crystal; case; functional; remark; result
bixbyite Y2O3(111) ALD starting surface with 3.1 bridging hydroxyls (OH) per nm²; reaction O-H* + HfCl4 → O-HfCl3* + HCl (first ligand exchange), surface cell area 1.94 nm²; ωB97M-V//r2SCAN+rVV10; "not checked against measurements; other bonds change too"; "reaction energy (from the separated reactants to the separated products) -1.78 eV; reaction energy (from the separated reactants to the adsorbed products, before desorption) -2.20 eV; desorption energy of the gaseous product 0.42 eV"
gas-phase ligand exchange between ZrF4 and Al(CH3)2Cl to form ZrClF3 and Al(CH3)2F; -; collision-limit rate theory on CCSD(T)//ωB97X-D3(BJ); "not checked against measurements; no saddle was found, and the real rate may be far lower; the pair may be trapped as a complex"; "log10 of an upper bound on the rate constant in cm³ molecule⁻¹ s⁻¹ (100 °C, high-pressure limit) -9.6; log10 of an upper bound on the rate constant in cm³ molecule⁻¹ s⁻¹ (200 °C, high-pressure limit) -9.5; log10 of an upper bound on the rate constant in cm³ molecule⁻¹ s⁻¹ (300 °C, high-pressure limit) -9.5; log10 of an upper bound on the rate constant in cm³ molecule⁻¹ s⁻¹ (400 °C, high-pressure limit) -9.5"
bare molybdenum(110); "reaction MoOCl4 → MoOCl3* + Cl* at a full inhibitor layer of butanal (bound by butanal → C4H7O* + ½ H2; 5.9 per nm²), less one molecule per cell,, A = 1.54 nm², P = 10 Pa"; transition-state theory on optB88-vdW//r2SCAN+rVV10; "not checked against measurements; a product has no bond to the surface, and might desorb; from a constrained structure, not a true saddle; the adsorbed precursor is ionized, so this holds only at about one per cell; the product can fall back, so it assumes a further step that takes 1 s; the rate leaves out the wait in a deeper state, so may be far too fast; the top may be a constrained point on the way into the layer; with estimated vibrations"; "log10 of the net rate per site in s⁻¹, ignoring competing reactions (250 °C) -1.2; log10 of the net rate per site in s⁻¹, ignoring competing reactions (400 °C) -1.5; log10 of the net rate per site in s⁻¹, ignoring competing reactions (550 °C) -3.4"
RuCl2(CO)(ads) → RuCl(CO)(ads) + Cl(ads) on Al-terminated RuAl(100); -; rev-vdW-DF2; -; "Ru-Cl distance in the transition state (breaking bond) 3.51 Å; magnitude of the transition state's imaginary frequency (rigid slab) 47 cm-1; net Bader charge on the adsorbate in the transition state -2.98 e; zero-point correction to the forward barrier -0.01 eV"